First-principles data

An O atom (bonded to H and C, and to Ga of the surface; donating 2 H bonds to O) of intact adsorbed MeOH on hydroxylated β-Ga2O3(010), with 5.8 terminal OH and 5.8 bridging OH per nm² (coverage 0.73 per nm²) was studied in r²SCAN on r²SCAN+rVV10 geometries, where its O Bader charge (ground state) equals -1.25 e, its Bader charge of O with the core hole (hole charge included) equals -0.94 e and its change in adsorbate Bader electron population from the ground state to the core-hole state (overestimates electron transfer) equals 0.17.
An O atom (bonded to C, and to Zr of the surface; O-C 1.27 Å, O-surface Zr 2.22 Å) of intact adsorbed dicobalt hexacarbonyl tert-butylacetylene on clean monoclinic ZrO₂(-111) surface (coverage 0.75 × 10¹⁴ cm⁻²) was studied in PBEsol ΔSCF on r²SCAN+rVV10 geometries (remark: its lab check passed, but had no case like this; at best metastable, as a reacted form is lower), where its O 1s BE (vs. E_vac of the adsorbate-free surface, one-point calibration to experiment) equals 536.31 eV and its O 1s binding energy shift relative to the substrate peak equals 0.97 eV.